## Cs4GeCl6 in R-3c, #167
r²SCAN+rVV10 results
m_e*: 1.10 m_e

## Y3Zn8 in Immm, #71
r2SCAN meta-GGA results
⟨q_Bader⟩(Y): 1.65 e
⟨q_Bader⟩(Zn): -0.62 e

## C10H10ClNO3 in P-1, #2
r²SCAN+rVV10 results
electron effective mass m_e* at 3° from a: 2.6 m_e
effective mass m_n* for electrons 3° away from [01−1]: 17 m_e

## Gd6CoCl10 in P-1
HSE06 hybrid DFT results
theoretical E_g (direct): 0.94 eV

## ScMg2Zr4 in Cmmm
r2SCAN meta-GGA results
lightness (L*): 81
a* value: 0.00
b* (CIELAB color): 0.00
C*_ab: 0.00

## V3Rh7 in C2/m
r2SCAN meta-GGA results
theoretical band gap E_g: 0.0 eV

## MoMnNi6 in P4/mmm
r2SCAN meta-GGA results
average volume per atom: 11 Å3/atom

## K4CeY3Se8 in R-3m
r²SCAN+rVV10 results
average atomic basin volume of potassium from Bader analysis: 21.4 Å3
average atomic basin volume of cerium from Bader analysis: 21.0 Å3
average atomic basin volume of yttrium from Bader analysis: 15.4 Å3
average atomic basin volume of selenium from Bader analysis: 39.3 Å3

## Ni3TeO8 in P2, #3
r²SCAN+U results
⟨q_Bader⟩(Ni): 1.52 e
⟨q_Bader⟩(Te): 3.43 e
⟨q_Bader⟩(O): -1.00 e

## ordered Cs0.5Na0.5TcO4 in R-3m, #166
r2SCAN meta-GGA results
average volume per atom: 18 Å3/atom

## NiPtGa6 in C2/m, #12
r2SCAN meta-GGA results
interband part of Im ε(ω) at a photon energy of 3 eV: 12
interband part of Im ε(ω) at a photon energy of 5 eV: 6.1

## HfCo4As2 in P42/mnm
r2SCAN meta-GGA results
hafnium electric field gradient (V_zz): 6.56 ×10²¹ V/m²
quadrupole asymmetry parameter for hafnium: 0.69
magnitude of C_Q(Hf): 535 MHz
position of the highest-frequency peak in the hafnium NQR spectrum: 109 MHz
cobalt electric field gradient (V_zz): -2.60 ×10²¹ V/m²
quadrupole asymmetry parameter for cobalt: 0.83

## RbPuI4 in C2/m, #12
r²SCAN+rVV10 results
magnetic moment per atom: 0.8 Bohr magnetons per atom

## C6H11NO4 in C2, #5
r²SCAN+rVV10 results
m_e*: 3.70 m_e

## AgScS2 in R-3m, #166
r2SCAN meta-GGA results
electron effective mass in the ab plane: 1.1 m_e
electron effective mass along c: 5.7 m_e

## Mg2PaN3 in Immm, #71
r²SCAN shifted to the HSE06 gap results
long-wavelength refractive index: 2.53
electronic contribution to the dielectric constant: 6.38
n(589 nm): 2.65
birefringence Δn at long wavelengths: 0.174
birefringence Δn at 589 nm: 0.193
ν_d: 15

## Ru2SnSi in P4/mmm
r2SCAN meta-GGA results
ruthenium electric field gradient (V_zz): 2.03 ×10²¹ V/m²
quadrupole asymmetry parameter for ruthenium: 0.00
magnitude of C_Q(Ru): 22.6 MHz
position of the highest-frequency peak in the ruthenium NQR spectrum: 6.79 MHz
tin electric field gradient (V_zz): -5.37 ×10²¹ V/m²
quadrupole asymmetry parameter for tin: 0.00

## FrAuBr3 in I4/mmm, #139
HSE06 hybrid DFT results
theoretical E_g (direct): 0.91 eV
theoretical SOC-corrected band gap: 0.86 eV
theoretical minimum direct band gap with spin-orbit coupling: 0.90 eV

## Hf2TiFe3 in P4/mmm, #123
r2SCAN meta-GGA results
average atomic basin volume of hafnium from Bader analysis: 13.4 Å3
average atomic basin volume of titanium from Bader analysis: 10.1 Å3
average atomic basin volume of iron from Bader analysis: 16.7 Å3

## CuCdCl4 in C2/c, #15
r²SCAN+rVV10 results
average volume per atom: 23 Å3/atom

## C15H17N3OS in P-1, #2
r²SCAN+rVV10 shifted to the HSE06 gap results
n (λ = 589 nm, E at 43° to c): 1.56
index of refraction at 23° to the a-axis for a wavelength of 589 nm: 1.88
refractive index at 589 nm for light polarized at 43° to b: 2.17

## V2Se3 in P21/m
r2SCAN meta-GGA results
logarithmic derivative of the magnetic moment with respect to volume: 0.47
bulk modulus under hydrostatic loading: 62.0 GPa

## Sr4Fe3IrSi4 in Pm, #6
r²SCAN+rVV10 results
bulk resistivity times mean free path along the axis where the product is largest: 123 ×10⁻¹⁶ Ω m²

## C6H14Cl2MnN2O4 in P2_1, #4
r²SCAN+rVV10 results
effective mass m_n* for electrons 12° away from [10−1]: 9.6 m_e
effective mass m_n* for electrons 3° away from [101]: 18 m_e